{"compound": "Al5AuMoTa", "space_group": "Pmm2", "method": "r²SCAN", "elastic Debye temperature [K]": 454.6}